Crystal & System & Method & Bond length r(H–Si) at the defect centre (64-site cell, one-point Brillouin-zone sampling) [Å] \\
\hline
diamond cubic silicon & (Sb_Si–Hᵢ) defect complex, C3v-symmetric defect, net charge 0 & RPBE at r2SCAN's lattice & 1.580 \\